DFT results

We ran rev-vdW-DF2 on an Y substitutional on Sr (YSr) in intermetallic SrMg6Al2 (P4/mmm, tetragonal) (site fraction 1/4) and found that its density of states within about 0.4 eV of the Fermi level is 0.432 states/eV per atom.
We ran PBEsol on the (100) surface of MnRh5Cu2 (I4/mmm) (3.8 Å film) and found that its magnetic moment is 0.21 μB per atom.
When CoCu3Al4 (P4/mmm) is calculated with PBEsol, the elastic constant C13 is 119.1 GPa, the elastic constant C33 is 172.8 GPa, the elastic constant C44 is 97.49 GPa, the largest spin moment on one atom is 0.340 μB, the Poisson's ratio (Hill average) is 0.290 and the longitudinal speed of sound in a polycrystal is 6.299 km/s.
When a Mo substitutional on Sc (MoSc) in ScZrN2 (scandium zirconium nitride) (P4/mmm, tetragonal) (site fraction 1/8) is calculated with rev-vdW-DF2, the density of states within about 0.4 eV of the Fermi level is 0.270 states/eV per atom.
We ran r2SCAN on a neutral C-site vacancy (VC) (site 3 of 8) in TaSiC2 (R3m, rhombohedral) (supercell size: 48 atoms) and found that its mean outward shift of the defect site's first shell of neighbours is 0.273 Å and its largest shift of a host atom is 0.588 Å.
When intermetallic Sc3Ga (Pm-3m, cubic) is calculated with r2SCAN, the density of states within about 0.4 eV of the Fermi level is 1.343 states/eV per atom.
When a Pb substitutional on Sb (PbSb) (8-fold site) in YbMnSb2 (ytterbium manganese antimonide) (P4/nmm, tetragonal) (site fraction 1/16) is calculated with LDA (remark: doubtful), the net spin moment of the cell is 0.008 μB and the largest spin moment on one atom is 2.930 μB.
We ran WC on the (001) intermetallic ZrTi2Nb6 surface (C2/m, monoclinic) (14.0 Å slab) (remark: doubtful: it includes the strain energy of another functional's geometry) and found that its surface energy is 2.31 J/m².